silicon (amorphous, hydrogenated, 10 at.% H, cell formula H<sub>12</sub>Si<sub>108</sub>), reaction Si-Si + H2S → Si-SH + H-Si of one molecule with one Si-Si bond, one site selected for a low TS, d(Si–Si) = 2.39 Å, neighbors: 4 Si (attacked atom), 4 Si (leaving atom), angles to the bond at the leaving atom = 94°, 120°, 124°; transition-state theory on r2SCAN+rVV10 (remark: not checked against measurements; a learned potential made the glass; other bonds change too; some cells of the glass have a lower form; no tunnelling or back reaction); decadic logarithm of the rate in s⁻¹, normalised per bond, with the dissolved molecules in equilibrium with 1 bar of gas at 400 °C: -0.5; decadic logarithm of the rate in s⁻¹, normalised per bond, with the dissolved molecules in equilibrium with 1 bar of gas at 900 °C: 2.2